Simulation summary

We ran rev-vdW-DF2 on AlCl3/RuAl(100) (Al-terminated, Al precoverage 14.9 nm⁻²) (slab cell with a surface area of 1.07 nm²) (remark: this method missed its lab check on clean surfaces; the layer is metastable) and found that its adsorption energy (negative values indicate binding) is -1.53 eV and its adsorption energy penalty vs. the clean surface (positive = weaker binding) is 1.01 eV. We ran rev-vdW-DF2 on Ta(NMe2)5 adsorbed on bare Pt(111) (adsorbed as the whole molecule, 0.94 per square nanometre) (remark: the same calculation in r2SCAN+rVV10 missed its lab check; partly dissociated, with a bond stretched by over 18%) and found that its E_ads (negative for stable adsorption) is -1.51 eV.